Calculated properties

interstitial oxygen in amorphous indium zinc oxide (In:Zn = 5:1) (EF at the CBM, referenced to ½O2) was studied in HSE06 (relaxed in HSE06) (remark: a learned potential made the glass; not checked against measurements, and a related check on crystals missed), where its σ of the defect formation energy E^f over all sampled sites for q = 0 equals 0.19 eV. Within PBEsol on r²SCAN geometries, an excess Pt atom in non-crystalline Ru70Ta30 (geometry-optimized from the largest cavities, site average) (remark: not checked against measurements; a learned potential made the glass) is found to have an E_sol vs. bulk Pt of -0.55 eV and a solution energy at the easiest hop's saddle against bulk Pt of 1.43 eV. An F atom (bonded to C; F-C 1.30 Å; one of 2 alike) of intact adsorbed hexafluorobutadiene on clean m-HfO2(001) (surface coverage 0.95 nm⁻²) was studied in r²SCAN ΔSCF on r²SCAN+rVV10 geometries (remark: not checked against measurements; the surface is metastable, as it has a lower form; at best metastable, as a reacted form is lower; a bond of the surface opens), where its F 1s CLS relative to the F atom bonded to C in gas-phase C4F6, d(F–C) 1.31 Å equals -0.73 eV, its initial-state part of the F 1s shift (relative to F bonded to C in gaseous C4F6, F-C 1.31 Å) equals 0.22 eV and its final-state (screening) part of the F 1s shift (relative to F bonded to C in gaseous C4F6, F-C 1.31 Å) equals -0.95 eV. Al-site vanadium in wurtzite AlN [No. 186] (charge 0, spin 1, about C3v symmetry, nucleus: V with 4 N at 1.96 to 2.01 Å, part of the defect and with the most spin) was studied in HSE06 (remark: transition-metal guests' couplings missed their lab check; the orbital term is left out, and may be large), where its isotropic hyperfine constant a_iso of vanadium-51 equals -93.9 MHz and its ⁵¹V anisotropic hyperfine coupling constant b (A∥ = A_iso + 2b) equals 12.1 MHz. the gas-phase dissociative ionization e⁻ + Mo(NMe2) → Mo + NMe2⁺ (rearranged) + 2 e⁻ was studied in PBE0-D3(BJ)//ωB97X-D3(BJ) (remark: not checked against measurements), where its thermochemical threshold at 0 K equals 8.00 eV. Within r²SCAN on HSE06 geometries, Hf-site Ni in hafnon (HfSiO4) (charge -2, S = 1, approximately C2v symmetry) is found to have a spin population summed over all Hf atoms of 0.01 electrons, a spin population summed over all Ni atoms of 1.76 electrons, a spin population summed over all O atoms of 0.23 electrons and a spin population summed over all Si atoms of 0.01 electrons. An added N atom (bonded to 1 H at 1.02 Å, 1 Zn at 1.96 Å and 2 Hf at 2.12 to 2.19 Å; at the interface) at an O vacancy with added NH (charge 0; 0.1 Å into the amorphous In3GaZn2O8 from the interface) in a stack of amorphous HfO2/amorphous In3GaZn2O8 heterostructure was studied in HSE06 ΔSCF (remark: atoms' shifts narrowly missed their lab check; one small model of the interface; a lower structure may be missing), where its core-level N 1s binding energy (on a scale that puts the mean O 1s line of the amorphous HfO2 at 531 eV, calibrated to one measured line of each element) equals 397.40 eV. the thermal ALD cycle CoH(PF3)4 / purge / CH3CH(CH3)OH / purge for Co on Co(0001) (doses: 10 Pa for 2 s then 100 Pa for 10 s, with 5 s purges) was studied in a mean-field microkinetic model on r²SCAN+rVV10//rev-vdW-DF2 (worse than guessing on published processes) (remark: this model missed its lab check; saturation is unsure, as dense layers rebuild the surface; unlimited, CVD-like growth from an endless supply of gas, with solid Co2P favoured; not yet steady), where its net Co GPC at 300 °C equals 0.98 atoms/nm². A W atom (in C10H24N3W; bonded to 3 N, and to 3 O of the surface) of the adsorbed product of the step O-H* + W(NtBu)2(NMe2)2 → O-W(NtBu)2(NMe2)* + HNMe2 on hydroxylated α-Al2O3(0001) surface with 15.3 bridging OH groups per nm² (surface coverage 0.73 nm⁻²) was studied in HSE06 ΔSCF on r²SCAN+rVV10 geometries (remark: not checked against measurements; the product may have lower forms; less sure for a transition metal in a compound), where its core-level W 4f7/2 binding-energy shift (relative to W bonded to 4 N in gaseous W(NtBu)2(NMe2)2) equals -0.98 eV. An In atom (bonded to 5 O; 3.52 Å from the defect) at interstitial H (charge -1; as H on metal; nearest metals Zn at 1.6 Å, In at 2.0 Å, In at 3.3 Å, In at 3.3 Å and Zn at 3.4 Å) in amorphous In-Ga-Zn oxide (In:Ga:Zn = 5:1:6) was studied in HSE06 on r²SCAN geometries (remark: such values missed their lab check, which had only other elements; a learned potential made the glass; usually not the lowest form at this charge), where its nuclear quadrupole interaction constant C_Q(¹¹⁵In) equals 249 MHz. A defect pair of Si-site P and Si-site B in 4H-SiC (4H polytype, charge 0, Cs symmetry, local vibrational mode: the 3rd highest of 3 found about its light atoms, in a phonon gap) was studied in r²SCAN (remark: the defect has a further local mode, which wasn't calculated), where its kinetic energy fraction of the mode localized on the larger contributor of the 2 C neighbors at 1.76 Å from the defect B equals 0.37, its squared amplitude of the normalised mass-weighted eigenvector on a C atom 1.76 Å from the defect B, smaller of 2 such values equals 0.24 and its mode kinetic energy fraction on the defect B equals 0.18. Within HSE06 on r²SCAN geometries, As_In at the In core of the 30° Shockley partial dislocation in cubic InP [No. 216] (Burgers vector 1/6⟨112⟩, line along ⟨110⟩, glide plane (111), core structure: glide set, with its core atoms paired along the line, one defect per 16.7 Å of line) (remark: the same calculation in r2SCAN missed its lab check in Si; includes the potential of a charged line, which depends on the cell) is found to have a segregation energy to the dislocation with EF at VBM + 0.83 eV, sign chosen so that positive means attraction of 1.82 eV and a segregation energy to the dislocation with EF at VBM + 1.33 eV, sign chosen so that positive means attraction of 1.18 eV. Within harmonic transition-state theory on rev-vdW-DF2, the reaction Al(C2H5)(acac)* → Al(acac)* + C2H5* on Al-terminated Ni2Al3(10-11) (acac: acetylacetonate) (remark: this method missed its lab check on barriers; the saddle has no imaginary mode on a rigid slab) is found to have a decadic logarithm of the forward rate coefficient in s⁻¹ at 200 °C of 3.6, a decadic logarithm of the forward rate coefficient in s⁻¹ at 300 °C of 5.0, a decadic logarithm of the forward rate coefficient in s⁻¹ at 400 °C of 5.9 and a base-10 logarithm of the per-site reverse rate constant in s⁻¹ at 300 °C and unit coverages of 7.0. Within TASK on r²SCAN geometries, InAlP2 (P-4m2) with Zn on 12.5% of the Al sites (1.4×10²¹ cm⁻³) (ordered alloy, periodic array of neutral dopants, at the undoped r2SCAN lattice, no spin-orbit coupling) (remark: the same calculation in HSE06 missed its lab check) is found to have a hole optical effective mass (undoped host, same hole concentration, jellium background) of 0.684 m0 and an unscreened free-carrier plasma energy of the dopant-free host under p-type jellium doping to the same carrier concentration of 1.66 eV. Within DD-RSH-CAM, Y-site Au in trigonal YOF is found to have a spectral width of the emission at T = 300 K (h⁺ capture, initial q = -2) of 0.75 eV. Within harmonic transition-state theory on rev-vdW-DF2, MoCl5* ⟶ MoCl4* + Cl* on a 7.4 nm⁻² Cl-precovered, Si-terminated Mo3Si(110) surface (1.35 nm² of surface per periodic cell) (remark: this method missed its lab check on clean surfaces' barriers; the layer rearranges into a higher form than its reference, and a lower one may exist; may be too fast, as any rise to the separated fragments isn't counted) is found to have a decadic logarithm of the forward rate coefficient in s⁻¹ at 200 °C of 1.7, a decadic logarithm of the forward rate coefficient in s⁻¹ at 300 °C of 3.1, a decadic logarithm of the forward rate coefficient in s⁻¹ at 400 °C of 4.0 and a log10 γ (reaction probability per gas-phase collision with the surface, no blocking by the layer, 300 °C) of -7.2. Within LDA, the Ruddlesden–Popper (RP) compound Ca5Sn4O13 (Cmc21, zero stress, ideal RP cell axes, a ≤ b) (remark: not checked against measurements) is found to have a mean angle subtended at a shared anion by adjacent octahedral cations of 145.0 deg and a maximum deviation from 90° of the angles between lattice vectors of 2.0 deg. Within r²SCAN on r²SCAN+rVV10 geometries, a C atom (bonded to 3 H and N; one of 6 alike) of intact adsorbed HfCp(NMe2)3 on bare Rh(111) (coverage 1.01 per nm²) (remark: partly dissociated, with a bond stretched by over 18%) is found to have an initial-state ΔBE(C 1s) range across like atoms (max − min) of 0.37 eV. Within r²SCAN, a defect pair of Y-site Si and O-site N in cubic Y2O3 [No. 206] (Y site (6 × O, 2.25–2.33 Å), q = 0) (remark: such values missed their lab check) is found to have an O 1s binding energy shift relative to defect-free bulk in the initial-state approximation (single atom 3.9 Å from the defect centre) of 0.03 eV and an O 1s binding energy shift relative to defect-free bulk in the initial-state approximation (single atom 5.0 Å from the defect centre) of -0.26 eV. Within HSE06-D3(BJ)//r²SCAN+rVV10 with a CCSD(T) cluster correction, the etch step (*O)3SiF + HF(g) + NH3(g) → (*O)2SiF2 + *OH + NH3(g) (HF breaking the Si-O back bond, with NH3 as the proton's relay; once the site has reacted with 1 HF) on bare α-quartz SiO2(0001), closed by siloxane bridges (1.44 nm² cell) (remark: r2SCAN+rVV10 missed its lab check on barriers) is found to have a reaction barrier measured from the adsorbed initial state of 0.37 eV, a transition-state energy minus the sum of the isolated reactant energies of -0.47 eV, a reverse barrier from the adsorbed products of 0.18 eV and an effective activation energy Ea,eff (largest rise from any state to any subsequent state, desorption included) of 0.68 eV. intermediate, Si-O cleavage in Si(CH3)(OH)2-OSiH3 by HF2⁻ (aq), low-k OSG cluster model (2 further explicit waters, etchant at 1 mol/L, associative path; at this point: adduct) was studied in ωB97M-V/SMD//B3LYP-D4, where its Si–O(leaving group) Wiberg bond index equals 0.67, its partial charge on the central Si from IAO population analysis equals 1.81 e, its IAO partial charge of the leaving oxygen atom equals -1.02 e and its Wiberg bond index of the newly formed Si–F bond equals 0.43. Within BEEF-vdW on rescaled rev-vdW-DF2 geometries, subsurface interstitial O under the Ni/Si-terminated NiSi(010) surface (axes b < a < c, the most weakly bound atom of an adsorbed layer of 5.2 O atoms/nm² (3 per cell), with the others left on the surface, most stable site 2.15 to 4.3 Å deep) (remark: the same calculation in rev-vdW-DF2 missed its lab check on pure metals; metastable, as a structure with a displaced host atom lies lower) is found to have an energy relative to the adsorbed state O* of 3.17 eV. ZrO2:(Al,Cl) in the polar Pca2₁ phase, 3.12% cation-site Al and 1.56% anion-site Cl (stress-free, Zr31AlO63Cl SQS supercell, one configuration) was studied in HSE06 (remark: not checked against measurements), where its mean electronic dielectric constant equals 4.65. Within rev-vdW-DF2, SiCl4(ads) → SiCl3(ads) + Cl(ads) on tetragonal WSi2(112) (Si termination, Cl precoverage 4.8 nm⁻²) (1.24 nm² of surface per periodic cell) (remark: the barrier may be too high, as the path starts above the reactants' lowest state; the surface itself rearranges; the layer rearranges into a higher form than its reference, and a lower one may exist) is found to have a d(Si–Cl) at the transition state for the bond being cleaved of 2.25 Å, a ν_imag of the transition state (magnitude, slab frozen) of 30 1/cm, a net QTAIM charge on the adsorbate in the transition state of -0.40 e and a change in forward activation energy on including zero-point energy of -0.03 eV.